Simulation summary

crystal  space group  method  remark  ΔE_mix vs. Fm3̄m CoSi₂ and Fm3̄m RuSi₂ [meV atom⁻¹]
CoRuSi₄  #123  PBEsol  doubtful: it includes the strain energy of another functional's geometry  -14.48
Co₃RuSi₈  #221  PBEsol  doubtful: it includes the strain energy of another functional's geometry  7.597